First-principles data

According to r2SCAN meta-GGA, an O atom (neighbours Ga at 1.77 Å (which has 4 O), Ga at 1.78 Å (4 O); 2.84 Å from the defect) at an O vacancy (charge +2; the missing O was bonded to 3 Ga; nearest metals Ga at 2.2 Å, Ga at 2.4 Å, Ga at 2.5 Å, Ga at 2.5 Å and Ga at 2.8 Å) in amorphous ternary oxide containing gallium and zinc in a mole ratio of 5 to 1 (remark: not checked against measurements; a learned potential made the glass; includes a lasting rearrangement of the glass; without the cell's charged background, about 0.2 eV higher per unit of positive charge; with the core hole its sign may differ) has a ΔE_B(O 1s, initial state) with respect to the pristine-film O average of -0.61 eV and an O 1s BE shift (initial state only, same atom, defective minus pristine) of -1.15 eV.

According to r2SCAN meta-GGA, an O atom (bonded to 2 Ga and 1 Zn; 2.67 Å from the defect) (the higher in shift of 2 such) at an O vacancy (charge 0; the missing O was bonded to 3 Ga; nearest metals Ga at 1.6 Å, Ga at 1.7 Å, Ga at 2.4 Å, Zn at 3.0 Å and Zn at 3.4 Å) in amorphous ternary oxide containing gallium and zinc in a mole ratio of 1 to 1 (remark: not checked against measurements; a learned potential made the glass; with the core hole its sign may differ) has a ΔE_B(O 1s, initial state) with respect to the pristine-film O average of 0.30 eV and an O 1s BE shift (initial state only, same atom, defective minus pristine) of 0.45 eV.